DFT results

- Zn2KRbAs2 in P-3m1: vdW-DF3-opt2 (remark: doubtful: the gap is so narrow that the bands may be inverted) average electron effective mass 0.03 mₑ
- CsLiTeO4 in F-43m: r2SCAN average electron effective mass 0.71 mₑ
- GaRhTiMg in F-43m: LDA average electron effective mass 1.62 mₑ
- Cs2TeN2 in R-3m: WC average electron effective mass 1.08 mₑ
- Al2GaAs3 in P31m: PBEsol average electron effective mass 0.10 mₑ
- In2ScYN4 in I-4m2: WC average electron effective mass 0.18 mₑ
- Zn4CaO5 in C2/m: r2SCAN average electron effective mass 0.25 mₑ
- PbMgLi2Se3S in P1: PBEsol (remark: doubtful) average electron effective mass 0.28 mₑ